| Crystal | Space group | Method | Remark | ω_max(Γ) [1/cm] |
|---|---|---|---|---|
| post-perovskite CaSnO₃ | - | DFT (PBEsol) | without LO-TO splitting | 667 |
| Bi₄P₂Se₃ | P-3m1 | HSE06+D3 | without LO-TO splitting | 271 |